DFT results

bare a-InGaZnO<sub>4</sub>, O atom (bonded to Mo) of intact adsorbed MoO2Cl2, coverage 0.86 per nm²
functional: r2SCAN on r2SCAN+rVV10 geometries
remark: one small patch, and a learned potential made the glass; partly dissociated, with a bond stretched by over 18%; at best metastable, as a reacted form is lower; less sure, as electrons probably drifted into a level that the hole pulls down
Bader charge on O in the core-hole state, including the charge of the hole: -0.47 e
Bader electrons gained by the adsorbate upon core-hole creation (overestimates the charge transfer): 0.40

gas-phase reaction TaMe5 → TaMe4 + Me
functional: r2SCAN-D4//PBE0-D3(BJ)
enthalpy of bond dissociation at 298 K: 222.2 kJ/mol

single palladium adatom on suspended monolayer GaS without defects
functional: rev-vdW-DF2 on r2SCAN+rVV10 geometries
remark: not checked against measurements
energy barrier for passing through the monolayer from its lowest-energy site: 1.50 eV

clean Si(001)-(2×1) capped with a single atomic layer of P, neutral Ge atom on Si's site, 2.36 nm² cell
functional: RPBE//r2SCAN+rVV10
remark: r2SCAN+rVV10 missed its lab check
ΔE<sub>seg</sub> (L9 → L2), <0 favourable: -0.03 eV
third-layer segregation energy between the dimer rows, referenced to the ninth layer, negative if favourable: -0.09 eV
E<sub>seg</sub>, 9th → 3rd layer, under a dimer row (negative if favorable): 0.08 eV
ΔE<sub>seg</sub> (L9 → L4, trough site between dimer rows), <0 favourable: -0.07 eV
E(layer 4, under a dimer row) − E(layer 9): 0.06 eV
ΔE<sub>seg</sub> (L9 → L6), <0 favourable: 0.00 eV

N-decorated O vacancy near the interface of amorphous Al<sub>2</sub>O<sub>3</sub> on amorphous In<sub>3</sub>GaZn<sub>2</sub>O<sub>8</sub>, 5.2 Å into the amorphous Al2O3 from interface 1
functional: DFT-HSE06
remark: one site in one model; a nearby site is lower; a lower state of another sort isn't counted; a lower structure may be missing; not checked against measurements
N binding energy with E<sub>F</sub> at the valence band edge of a-In<sub>3</sub>GaZn<sub>2</sub>O<sub>8</sub> (free-atom reference, positive = bound): 0.77 eV
energy released on binding a free N atom, with the Fermi level at mid-gap of amorphous In<sub>3</sub>GaZn<sub>2</sub>O<sub>8</sub>: 1.90 eV
E<sub>bind</sub> of N (isolated-atom reference, positive = stable against loss of the atom), E<sub>F</sub> at the amorphous In<sub>3</sub>GaZn<sub>2</sub>O<sub>8</sub> CBM: 4.07 eV

the reaction Rh(acac)2* + H* → Rh(acac)* + Hacac* on Rh(111), Hacac: acetylacetone (enol), acac: acetylacetonate
functional: rev-vdW-DF2
remark: this method missed its lab check; only an estimate, as no saddle converged
activation energy relative to the separately adsorbed reactants: 1.64 eV

freestanding HfO<sub>2</sub> membrane with (010) faces and 6 cation layers, derived from the polar oIII polymorph (Pca2_1), polar axis c, with 1 × (3 O replaced by 2 N) on each face per 26 Å² cell
functional: r2SCAN+rVV10
remark: not checked against measurements
separation of cation layers 1 and 2 (layer 1 outermost, mean of the two faces): 2.289 Å
separation of cation layers 2 and 3 (layer 1 outermost, mean of the two faces): 2.670 Å
separation of cation layers 3 and 4 (layer 1 outermost, mean of the two faces): 2.331 Å

hydroxylated tetragonal SrTiO3(001), SrO-ended, with 3.3 OH that bridge two Sr and 3.3 lattice OH per nm², etch step *Sr + *OH + HF(g) → *Sr-F + H2O(g) (HF turning OH into H2O, with its F going to Sr), 1.21 nm² cell
functional: r2SCAN+rVV10
remark: not checked against measurements; a better way to the gas may need less; no saddle was found; the surface is metastable, as it has a lower form
maximum energy climb along the path through desorption, from any state to a later one: 1.37 eV

amorphous In-Ga-Zn oxide (In:Ga:Zn = 1:3:2), Ga atom (bonded to 5 O at 1.84 to 1.99 Å), defect-free, quenched sample 3
functional: r2SCAN with semicore states
remark: such values missed their lab check; a learned potential made the glass; the sign means little, as η is near 1
⁷¹Ga quadrupole coupling constant (C_Q): -7.5 MHz

amorphous In-Ga-Zn oxide (In:Ga:Zn = 2:2:1), Ga atom (bonded to 4 O; 3.04 Å from the defect) at interstitial H (charge -1; as H on metal; nearest metals Ga at 1.8 Å, In at 2.0 Å, In at 2.7 Å, In at 3.0 Å and Ga at 3.0 Å)
functional: DFT-r2SCAN
remark: such values missed their lab check; a learned potential made the glass; usually not the lowest form at this charge; the sign means little, as η is near 1
⁷¹Ga quadrupole coupling constant (C_Q): -13.9 MHz
EFG asymmetry parameter η: 0.98

amorphous SiO<sub>2</sub> (densified), reaction Si-O + HF → Si-F + H-O of one molecule with one Si-O bond, at one 1.63 Å bond picked as typical, with the attacked Si bonded to 4 O, and the leaving O to 2 Si at an angle of 131° to the bond
functional: transition-state theory on r2SCAN+rVV10
remark: not checked against measurements; the glass is a bond-switching model; the highest of 2 saddles; no tunnelling or back reaction
log10 of the attempt frequency in s⁻¹ at 900 °C, including the zero-point energy factor: 12.6

zinc-blende InP, indium–phosphorus divacancy (VIn–VP), charge +1, spin 1/2, about Cs symmetry, nucleus: In with 4 P at 2.54 to 2.57 Å, 2.56 Å from the atom with the most spin
functional: DFT-HSE06
remark: the isotropic part lacks core polarization
smallest-magnitude principal value of the ¹¹⁵In hyperfine tensor: -100 MHz
¹¹⁵In A-tensor principal component (middle in magnitude): -101 MHz
¹¹⁵In hyperfine A-tensor eigenvalue with the largest absolute value: -106 MHz

(0001)-oriented β-Si<sub>3</sub>N<sub>4</sub> with 6.0 NH<sub>2</sub> and 6.0 NH surface species per nm², band of the C-H stretch of CH3 bonded to N (mixed with the antisymmetric C-H stretch of CH3 bonded to N; the 2nd highest in wavenumber of 3 such; 3 modes per cell) at the reacting site after the step N-H* + Hf(NMe2)4 → N-Hf(NMe2)3* + HNMe2, 1.5 nm² cell
functional: rev-vdW-DF2
remark: the product may have lower forms
mean length of the bonds involved in the stretch: 1.112 Å

aqueous-phase reaction of Sc(OH)<sub>2</sub>(OSc(OH)<sub>2</sub>(H<sub>2</sub>O))(H<sub>2</sub>O) with H<sub>2</sub>O<sub>2</sub> to give Sc(OH)<sub>2</sub>(OOH)(H<sub>2</sub>O) and Sc(OH)<sub>3</sub>(H<sub>2</sub>O), undissociated molecules at 1 mol/L in pure water, no explicit solvent
functional: PBE0-D3(BJ)/SMD//B3LYP-D4
remark: checked against only a few measurements
Gibbs free energy of reaction at 25 °C: 29.9 kJ/mol

bare Si(100), with buckled dimers (p(2×2)), BCl3 adsorbed, 1.18 nm² cell
functional: HSE06-D3(BJ)//r2SCAN+rVV10
remark: not checked against measurements
adsorption energy of the intact molecule, negative when bound: -1.16 eV

wurtzite AlN [P63mc], Bi on Al's site, neutral
functional: DFT-PBEsol
minimum principal value of the onsite force-constant tensor Φ<sub>ii</sub> of the bismuth atom: 17.9 eV/Å²
Bi self-force constant in the principal direction of intermediate stiffness: 19.4 eV/Å²
Bi self-force constant along the stiffest principal axis: 19.4 eV/Å²

amorphous Ta2O5, reaction Ta-O + H2O → Ta-OH + H-O of one molecule with one Ta-O bond, at one 1.81 Å bond picked as typical, with the attacked Ta bonded to 5 O, and the leaving O to 2 Ta at an angle of 141° to the bond
functional: rev-vdW-DF2 on r2SCAN+rVV10 geometries
remark: barely checked against measurements; a learned potential made the glass; other bonds change too; probably about 0.2 eV too low, to judge by coupled cluster on molecules; the search is unsure in glasses with a metal; includes the molecule's move from another atom, where it may react more easily; the attacked bond doesn't fully break
barrier height from the molecule's lowest-energy configuration adjacent to the bond: 1.28 eV

non-crystalline In-Ga oxide of metal composition In:Ga = 2:1, O atom (bonded to 2 In and 1 Ga; to 3 In and 1 Ga without the defect; 3.20 Å from the defect) at an O vacancy (charge +2; the missing O was bonded to 3 In and 1 Ga; nearest metals Ga at 2.1 Å, In at 2.4 Å, In at 2.6 Å, Ga at 3.2 Å and In at 3.3 Å)
functional: LAK on r2SCAN geometries
remark: such values missed their lab check; a learned potential made the glass
¹⁷O C_Q: 5.10 MHz

a-Al<sub>2</sub>O<sub>3</sub> (7.2 OH/nm²), Si atom (bonded to 2 F, and to O of the surface) of intact adsorbed SiF2, coverage 0.90 per nm²
functional: r2SCAN ΔSCF on r2SCAN+rVV10 geometries
remark: its lab check passed, but had no case like this; one small patch, and a learned potential made the glass; the surface is metastable, as it has a lower form; a bond of the surface opens
Si 2p3/2 core-electron binding energy (CEBE) from the adsorbate-free substrate's vacuum level on a scale anchored to one measured line: 107.16 eV

a-MoO<sub>3</sub> surface (4.1 OH nm⁻²) representing the native oxide of molybdenum, reaction C3H9Si* + H2O → C3H10OSi + H* at a full inhibitor layer of (dimethylamino)trimethylsilane (bound by SiMe3(NMe2) + H* → SiC3H9* + C2H7N; 2.7 per nm²), 1.46 nm² cell
functional: ωB97M-V//r2SCAN+rVV10
remark: r2SCAN+rVV10 missed its lab check on layers' densities and losses; an approximate top, which may be no true saddle; one patch of a glass that a learned potential made
activation barrier relative to the adsorbed state: 1.25 eV
transition-state level, with the zero of energy at the separated reactants: 0.85 eV

Ga-doped, O-deficient tetragonal ZrO<sub>2</sub> (P42/nmc) with Ga on 6.25% of cation sites and compensating vacancies on 1.56% of O sites, clamped to the polar phase's (111) plane at -2% biaxial strain, in its own lowest orientation, one quasi-random Zr30Ga2O63 cell
functional: r2SCAN+rVV10
volume per cation site: 33.31 Å3
average in-plane stress (positive = tensile, negative = compressive): -1.8 GPa

AsNb [I4<sub>1</sub>md, no. 109], unsupported 1.77-nm-thick nanosheet with (001) faces, made, 12 atomic layers, unlike faces with the top one Nb-terminated, with 8.3 N atoms/nm² adsorbed in an ordered layer on the top face, 300 K, current along the more conductive in-plane <100> axis
functional: RPBE on rescaled r2SCAN geometries
remark: not checked against measurements
G<sub>ball</sub>/W: 7.13 G₀/nm
Sharvin conductance per unit cross section G<sub>Sh</sub>/A: 0.310 ×10¹⁵ S/m²
ballistic conductance per unit area normalised by its bulk value: 5.80
fraction of bulk conductivity at the same constant scattering time: 4.51
fraction of the adsorbate-free film's ballistic conductance along the same lattice direction: 1.20

gaseous InMe(OMe)2⁻, doublet, anion of: dimethoxo(methyl)indium
functional: ωB97X-D3(BJ)
In partial atomic charge (Hirshfeld): 0.28 e
net Hirshfeld charge on the Me ligand: -0.30 e
net charge of each methoxo ligand from Hirshfeld analysis: -0.49 e
spin population (Hirshfeld) of the indium atom: 0.69
Hirshfeld spin population ρ<sub>s</sub>(CH₃): 0.14
spin population on each methoxido ligand from Hirshfeld analysis: 0.08

N at the Σ11 (332)[1-10] symmetric tilt grain boundary in bcc Mo, most stable site, one solute atom per 0.93 nm²
functional: DFT-r2SCAN
closest N-Mo separation at the solute atom: 2.07 Å
net Bader charge of the N solute: -1.53 e
V<sub>Voronoi</sub> of the N solute: 9.9 Å3

amorphous multicomponent oxide with In, Ga and Zn cations in a mole ratio of 1:2:1, In atom (neighbours O at 2.06, 2.12, 2.15, 2.20 and 2.23 Å; nearest metal Ga at 2.99 Å; 4.3 Å from the defect) at an O vacancy (charge +1; the missing O was bonded to 2 In, 1 Ga and 1 Zn; nearest metals Zn at 2.1 Å, In at 2.2 Å, In at 2.3 Å, Ga at 2.5 Å and In at 3.3 Å)
functional: LAK on r2SCAN geometries
remark: a learned potential made the glass; this form is never the stable one in HSE06
s-like net spin within the atom's PAW radius: 0.005 electrons
p-electron spin moment of the atom within its PAW sphere: 0.001 electrons
d-orbital spin population in the atom's PAW sphere: 0.000 electrons

ZrO<sub>2</sub>(-111) (monoclinic, hydroxylated, 4.5 bridging OH/nm²), band of the symmetric Mo-O stretch of O bonded to Mo and Zr (mixed with the skeletal bend at Zr bonded to seven O; one mode per cell) at the reacting site after the step O-H* + MoO2Cl2 → O-MoO2Cl* + HCl, 1.3 nm² cell
functional: r2SCAN+rVV10
remark: not checked against measurements; the product may have lower forms
surface-normal component of the infrared intensity per cell: 60 km/mol

amorphous In-Ga-Zn oxide (In:Ga:Zn = 1:1:2), O atom (bonded to 1 In and 3 Zn at 1.93 to 2.11 Å), defect-free, quenched sample 2
functional: DFT-r2SCAN
remark: such values missed their lab check; a learned potential made the glass
¹⁷O C_Q: 2.34 MHz
EFG asymmetry parameter η: 0.54

the reaction Al(CH3)Br2* → Al(CH3)Br* + Br* on Al-terminated Al3Ti(110)
functional: r2SCAN+rVV10//rev-vdW-DF2
remark: this method puts whole depositions too far uphill
reaction energy relative to isolated adsorbed species, without coadsorbate interactions: 0.13 eV

gaseous NF2Br, name: bromodifluoroamine
functional: ωB97M-V//ωB97X-D3(BJ)
Br 4p contribution to the hole orbital after ionisation without geometry relaxation: 60 %
N 2p contribution to the hole orbital after ionisation without geometry relaxation: 20 %
F 2p contribution to the hole orbital after ionisation without geometry relaxation: 12 %
N 2s contribution to the hole orbital after ionisation without geometry relaxation: 7 %
RMS radius of the vertically ionized orbital: 1.6 Å

bare TiN(100), reaction Ru(chd)(CO)3 → C9H7O3Ru* + H* (by C-H scission, on the surface's metal atoms; Ru(chd)(CO)3 = tricarbonyl(1,3-cyclohexadiene)ruthenium) at a full inhibitor layer of bis(dimethylamino)dimethylsilane (bound by SiMe2(NMe2)2 → SiC4H12N* + C2H6N*; 1.1 per nm²), less one molecule per cell,, 1.78 nm² cell
functional: r2SCAN+rVV10
remark: not checked against measurements; other bonds change too
energy of the adsorbed products relative to the separated reactants: -0.29 eV

pre-reactive complex for gas-phase ligand exchange between RhF<sub>6</sub> and SiH<sub>2</sub>Cl<sub>2</sub> to form RhHF<sub>5</sub> and SiHCl<sub>2</sub>F, quartet
functional: ωB97X-D3(BJ)
ΔS with respect to the free reactants at 298 K and 1 bar: -124.9 J/(mol K)
F···Cl separation in the additional bonding contact between the reactants: 2.16 Å
Mayer bond order of the additional F–Cl bond between the two reactants: 0.40
overall charge on the first reactant's atoms by Hirshfeld (stockholder) partitioning: -0.44 e
spin density summed over the first reactant's atoms: 2.37

isolated neutral S–Ti diatomic system, lowest electronic state found, classical scattering by the repulsive part of the potential, by centre-of-mass energy
functional: scalar-relativistic Hartree-Fock
remark: not checked against measurements
cross section for momentum transfer at an energy of 100 eV: 3.31 Å²
cross section for momentum transfer at an energy of 300 eV: 1.93 Å²
cross section for momentum transfer at an energy of 1000 eV: 0.890 Å²
cross section for momentum transfer at an energy of 3000 eV: 0.392 Å²